Simulation summary

Formula; Space group; System; Theory; Remark; Result
amorphous HfO2 on amorphous Al2O3; -; "O atom (bonded to 1 Al at 1.83 Å and 2 Hf at 2.09 to 2.13 Å; 2.8 Å from the defect's centre; 1.7 Å into the amorphous HfO2 from the interface) at an O vacancy (charge 0; 3.1 Å into the amorphous HfO2 from the interface) in a stack"; DFT-HSE06; one small model of the interface; ground-state intrinsic atomic orbital (IAO) charge on the oxygen atom -0.83 e
wurtzite Al0.75Sc0.25N with Y on 4.17% of the cation sites; -; stress-free, one quasi-random Al34Sc12Y2N48 cell; DFT (LDA); not checked against measurements; "unit-cell dimension a 3.231 Å; c-axis lattice constant 4.962 Å"
β-silicon nitride; -; nitrogen–silicon divacancy, charge -1, on the N site with 3 Si at 1.73 Å and the N site with 3 Si at 1.73 to 1.74 Å, atom: N with 2 Si at 1.63 Å, 1.8 Å from the defect; r2SCAN ΔSCF; such values missed their lab check; "N 1s core-level shift relative to the same site in the perfect crystal -3.04 eV; N 1s binding energy minus its site-averaged value in the defect-free lattice -2.94 eV; N 1s initial-state CLS vs. the equivalent site in defect-free bulk -2.83 eV; screening contribution to the N 1s binding-energy shift with respect to the corresponding site in the pristine crystal -0.21 eV"
alumina (Al2O3); -; primary O recoil, corundum structure, bonded to 4 Al, 190-atom cell at 0 K, kicked along [0.96 -1 0.04 0.74], 29° from pointing at a bonded neighbour, on a line that passes 0.8 Å from the O atom 2.6 Å ahead, one trajectory after a recoil of 46.9 eV; RPBE on r2SCAN geometries; not checked against measurements; highest potential energy of any trajectory frame, referenced to the ideal crystal 33.32 eV
gas-phase reaction GeH3(tBu) → GeH2 + isobutane; -; -; transition-state theory on PBE0-D3(BJ); not checked against measurements; "base-10 logarithm of the high-pressure limiting rate constant (in s⁻¹) at 200 °C -12.1; base-10 logarithm of the high-pressure limiting rate constant (in s⁻¹) at 300 °C -7.5; base-10 logarithm of the high-pressure limiting rate constant (in s⁻¹) at 400 °C -4.3"
NH/TiN(111) (1 ML, bulk-continuation N sites); -; "Si atom (in C3H9Si; bonded to 3 C, and to N of the surface) of the adsorbed product of the step N-H* + SiMe3(NMe2) → N-SiMe3* + HNMe2, coverage 1.08 per nm²"; RPBE ΔSCF on r2SCAN+rVV10 geometries; "its lab check passed, but had no case like this; an idealized termination; the product may have lower forms; the hole is probably overscreened in this small cell"; Si 2p3/2 XPS peak position on a Fermi-referenced binding-energy scale calibrated with one measured line 100.88 eV
amorphous SiO2 with 4.1 OH per nm²; -; "tetrakis(tert-butoxo)hafnium adsorbed on a full inhibitor layer of butylphosphonic acid (bound by BuPO3H2 + OH* → PC4H10O3* + H2O; 3.4 per nm²), 1.45 nm² cell"; rev-vdW-DF2//r2SCAN+rVV10; "not checked against measurements; crowded by its periodic images; one patch of a glass that a learned potential made; the slab has a lower form"; molecular adsorption energy (negative if bound) -1.03 eV
layered h-GaN (constrained flat) with 12.5 cat.% Zn and charge-compensating nitrogen vacancies (4.17% of N sites); -; stress-free, one quasi-random Ga42Zn6N46 cell; HSE06 on r2SCAN+rVV10 geometries; not checked against measurements; relative energy (wurtzite phase = 0) 418.0 meV per formula unit
second transition state in the aqueous cleavage of the Si-Si bond of Si(OH)3-SiH3 (a cluster model of silicon) by H3PO4; -; "3 further explicit waters, etchant at 1 mol/L, associative path; at this point: Si-Si breaks and 3 H transfers"; B3LYP-D4/C-PCM; -; "internuclear distance of the scissile Si–Si bond to the leaving group 3.339 Å; magnitude of the imaginary vibrational frequency 72 1/cm"
scandium-doped AlN, hexagonal BN-like polymorph with planarity enforced, 25% cation-site doping; -; clamped to the wurtzite phase's (0001) plane at -2% biaxial strain, one quasi-random Al36Sc12N48 cell; DFT-PBEsol; not checked against measurements; total energy difference with respect to the wurtzite-phase film 392.8 meV per formula unit
diamond cubic Si; Fd-3m; Sn on Si's site next to interstitial H, charge 0, spin 1/2, about C3v symmetry, nucleus: H with 1 Si at 1.56 Å, part of the defect, 4.39 Å from the atom with the most spin; DD-PBE0 on HSE06 geometries; "this charge is never the stable one; sensitive to the k-mesh"; atomic spin population (Voronoi partitioning) 0.064 electrons
amorphous In-Zn oxide (In:Zn = 1:1); -; "Zn atom (bonded to 4 O; 3.98 Å from the defect) at an O vacancy (charge +2; the missing O was bonded to 1 In and 3 Zn; nearest metals Zn at 2.0 Å, Zn at 2.2 Å, Zn at 2.5 Å, In at 2.6 Å and Zn at 3.4 Å)"; HSE06 on r2SCAN geometries; "such values missed their lab check; a learned potential made the glass"; ⁶⁷Zn quadrupolar coupling constant C_Q 42.8 MHz
bond cleavage in gaseous SnH2Cl2⁻ yielding SnH2Cl⁻ and a neutral Cl atom; -; -; ωB97M-V//ωB97X-D3(BJ); not checked against measurements; energy change on dissociation at 0 K 2.74 eV
gas-phase ion-pair process e⁻ + Zr(NH2)2 → Zr(NH2)⁺ + NH2⁻ + e⁻; -; -; r2SCAN-D4//ωB97X-D3(BJ); "not checked against measurements; a ground state's spin is unsure"; thermochemical reaction threshold ΔE(0 K) 9.62 eV
gas-phase DEA reaction (CF3CO)2O + e⁻ → CF3C(O)OC(O)CF2 + F⁻; -; parent molecule: trifluoroacetic anhydride; B2GP-PLYP-D3(BJ)//ωB97X-D3(BJ); not checked against measurements; thermochemical reaction threshold ΔE(0 K) 1.50 eV
amorphous Ga-Zn oxide (Ga:Zn = 1:1); -; "metal with a share of the trapped electrons at interstitial H (charge -1; with two electrons trapped on metals)"; DFT-r2SCAN; "such values missed their lab check; a learned potential made the glass; some sites may ionize in a larger cell; most sites include a lasting rearrangement of the glass; most sites are probably less stable than at charge +1"; "average absolute value of e²qQ/h (C_Q) for ⁶⁷Zn at 10 such sites occupied by zinc 21.5 MHz; ⁶⁷Zn NMR quadrupolar coupling magnitude abs(C_Q), lowest of 10 Zn sites 12.8 MHz; unsigned ⁶⁷Zn QCC (C_Q), max. over 10 Zn sites 40.0 MHz; ⁶⁷Zn NQCC (C_Q) magnitude scatter (1σ, N = 10 Zn sites) 8.7 MHz; arithmetic mean of the unsigned ⁷¹Ga quadrupole couplings C_Q (eQV_zz/h) at 6 such gallium sites 25.3 MHz; minimum magnitude of C_Q(⁷¹Ga) over 6 such Ga sites 19.4 MHz"
amorphous In-Ga-Zn oxide (In:Ga:Zn = 2:2:1); -; "Ga atom (bonded to 4 O; 2.32 Å from the defect) at interstitial H (charge -1; as a hydroxyl; nearest metals Ga at 2.3 Å, In at 2.4 Å, In at 2.4 Å, Zn at 2.5 Å and Ga at 2.5 Å)"; LAK on r2SCAN geometries; "such values missed their lab check; a learned potential made the glass; it may ionize in a larger cell; metals trap two of the electrons, and in HSE06 such forms are almost never as stable as charge +1"; ⁷¹Ga quadrupolar coupling constant C_Q 17.1 MHz
rhodium aluminide (RhAl); Pm-3m, No. 221; Ti dopant on an Al site; RPBE; not checked against measurements; "relative formation energy of Ti (most stable site = 0) under extreme Rh-rich conditions, at which a native defect forms at no energy cost 0.00 eV; relative formation energy of Ti (most stable site = 0) under extreme Al-rich conditions, at which a native defect forms at no energy cost 0.00 eV; ΔE_f relative to the most stable Ti site (midpoint chemical potentials) 0.00 eV"
amorphous oxide of In and Ga in the atomic ratio 2:1; -; "O atom (neighbours Ga at 1.91 Å (which has 4 O), Ga at 1.95 Å (6 O), In at 2.15 Å (4 O); 2.25 Å from the defect) at an O vacancy holding one H (charge +1; as H on metal; the missing O was bonded to 2 In and 1 Ga; nearest metals Ga at 1.9 Å, In at 2.0 Å, In at 2.1 Å, Ga at 3.4 Å and In at 3.6 Å)"; HSE06 ΔSCF on r2SCAN geometries; "not checked against measurements; a learned potential made the glass; without the cell's charged background, about 0.2 eV higher per unit of positive charge"; O 1s core-level binding energy shift relative to the O average in the defect-free film 0.03 eV
monoclinic HfO2; P21/c; As on Hf's site, net spin 0 μB at charge -3 and 1 μB at charge -4; HISS; "one charge is never the lowest (negative U); the same atoms are lower as another defect; a lower electronic state was found; it has rearranged away from the named sites; one vibration describes it poorly; from an extrapolated curve; such values missed their lab check"; Huang–Rhys factor in charge state -4, starting from the geometry of charge state -3 130
transition state in the aqueous oxidation of the Si-B bond of Si(OH)3-BH3⁻ (a cluster model of boron-doped silicon) by H2O2; -; "3 further explicit waters, etchant at 1 mol/L, one-step oxidation; at this point: Si-O forms, B-O forms, Si-B breaks, O-O breaks and H transfer"; B3LYP-D4/C-PCM; -; "Si–B distance to the leaving group 2.093 Å; magnitude of the imaginary vibrational frequency 588 1/cm; bond-forming Si–O distance 2.095 Å; bond angle between the attacking and departing groups 73 °"
the gas-phase dissociative electron attachment e⁻ + MnO3 → MnO2 + O⁻; -; -; PBE0-D3(BJ)//ωB97X-D3(BJ); "not checked against measurements; the double hybrid and the other functionals disagree"; thermochemical reaction threshold ΔE(0 K) 2.13 eV
amorphous oxide of In and Ga in the atomic ratio 1:1; -; "O atom (bonded to 1 In and 3 Ga; 2.54 Å from the defect) at an O vacancy holding one H (charge -1; as H on metal; the missing O was bonded to 3 In and 1 Ga; nearest metals Ga at 1.7 Å, In at 1.8 Å, In at 2.5 Å, Ga at 3.6 Å and Ga at 3.7 Å)"; LAK on r2SCAN geometries; "such values missed their lab check; a learned potential made the glass; metals trap two of the electrons, and in HSE06 such forms are almost never as stable as charge +1"; ¹⁷O quadrupole coupling constant (C_Q) -3.33 MHz
dissociation of adsorbed CH3CHCH2 into adsorbed CH3CHCH and H on Rh(211); -; -; harmonic transition-state theory on r2SCAN+rVV10//rev-vdW-DF2; "the same calculation in rev-vdW-DF2 missed its lab check on barriers; the slab's lower magnetic state isn't used"; "log10 k_f(200 °C) in s⁻¹ 9.1; log10 k_f(300 °C) in s⁻¹ 9.8; log10 k_f(400 °C) in s⁻¹ 10.3; log10 of the reverse rate coefficient in s⁻¹ per surface site at 300 °C, for unit coverages of the reacting species 8.4; log10 γ at 300 °C, γ = reaction probability per gas-surface collision 0.0"
the gas-phase reaction TaF4(OH) → TaF3(OH) + F; -; -; a collision-limit estimate on PBE0-D3(BJ); not checked against measurements; "log10 k_∞ (s⁻¹), upper bound, 200 °C -45.0; log10 k_∞ (s⁻¹), upper bound, 300 °C -34.1; log10 k_∞ (s⁻¹), upper bound, 400 °C -26.4"
bare bixbyite Y2O3(111); -; reaction Y* + 3 HCl(g) + pyridine(g) → Y vacancy holding 3 H + YCl3(py)(g) (py = pyridine) at a top Y atom (originally bonded to 5 O), 1.94 nm² cell; ωB97M-V//r2SCAN+rVV10; not checked against measurements; energy of the overall reaction per atom removed -1.73 eV
zinc-blende GaSb; F-43m; C on Sb's site; r2SCAN+rVV10 with HSE06 band edges; this method missed its lab check; "maximum stable charge state 0.00 e; lowest thermodynamically stable charge state -1 e"
pristine MgO(100); -; Zr atom (bonded to 4 N, and to O of the surface) of intact adsorbed Zr(NEtMe)4, coverage 0.71 per nm²; HSE06 ΔSCF on r2SCAN+rVV10 geometries; "its lab check passed, but had no case like this; its calibration, in a metal, may not carry over; less sure for a transition metal in a compound"; binding energy E_b of the zirconium 3d5/2 level with respect to the vacuum level of the surface without adsorbates (calibrated to one measured line) 185.17 eV
Ge-doped m-Hf0.5Zr0.5O2 (P21/c), 6.25 cat% Ge; -; clamped to the polar phase's (111) plane at -1% biaxial strain, in its own lowest orientation, one quasi-random Hf15Zr15Ge2O64 cell; HSE06 on r2SCAN+rVV10 geometries; "not checked against measurements; the monoclinic phase is strongly distorted"; "top of the occupied states relative to that of the polar orthorhombic Pca2_1 film, anion-aligned -0.12 eV; ΔE_C relative to the polar Pca21 film (aligned at the anions) -0.02 eV"
rutile tin dioxide; -; Hf dopant on a Sn site, in its lowest form at each charge; DFT-HSE06; not checked against measurements; "relaxation volume ΔV_rel of the 0 charge state 2.0 Å^3; biaxial strain coefficient of the formation energy, (001) plane, tensile strain positive, charge state q = 0 -27 meV/%; formation energy change per unit tensile strain under [100] uniaxial stress, defect charge 0 -6 meV/%"
gaseous CFClI2⁻; -; doublet, anion of: chlorofluorodiiodomethane; ωB97X-D3(BJ); -; "r(C-F) 1.347 Å; r(C-Cl) 1.782 Å; shortest centre–ligand C–I bond distance 2.197 Å; longest centre–ligand distance r_max(C–I) 2.691 Å; bond angle ∠(Cl–C–F) 107 °; minimum Cl-C-I angle 109 °"
isolated neutral F–Cl diatomic system; -; lowest electronic state found, relative to the separate atoms; scalar-relativistic LDA; not checked against measurements; "two-body interaction energy at 1.4 Å separation -3.007 eV; two-body interaction energy at 1.5 Å separation -3.847 eV"